DFT results

ordered Ta0.5Nb0.5Ru3 in I4/mmm, Hf_Ta center, 1 in 4; DFT (PBEsol) (remark: doubtful: it relaxed to a cell whose proportions differ from the given one's by over 8%); density of states within about 0.4 eV of the Fermi energy 1.138 states/eV per atom
CaAuInGa in C2/m, (100) surface, 15.6 Å film; DFT (r2SCAN) (remark: doubtful: it includes the strain energy of another functional's geometry); E_surf 0.76 J m⁻²
In2AlN2As in Imm2, (100) surface, 3.7 Å film; SOGGA (remark: doubtful: it includes the strain energy of another functional's geometry); E_surf 0.69 J m⁻²
CsK2Li3Se3O12 in Imm2; hybrid DFT (HSE06) (remark: doubtful: the cell and its end members may not have kept one structure); mixing energy relative to CsLiSeO4 and KLiSeO4 in the F-43m structure -2.112 meV/atom
ordered Sn0.5Ge0.5Te in Cm, (010) slab, 4.3 Å film; HISS; calculated minimum direct energy gap 1.125 eV
PaCl4, thin film exposing the (001) face, about 8 Å thick; SCAN+rVV10; net spin moment 0.20 μ_B/atom
Zr2Co2Sn in P4/mbm, (100) slab, 7.1 Å film; DFT (r2SCAN); avg. NN distance r_NN 2.578 angstrom; vertical distance between the film's topmost and bottommost nuclei 5.590 angstrom; min. internuclear distance 2.500 angstrom
Pd2AuBi4 in R-3m, neutral Pd vacancy, 28-atom cell; optPBE-vdW; density of states within about 0.4 eV of the Fermi energy 0.456 states/eV per atom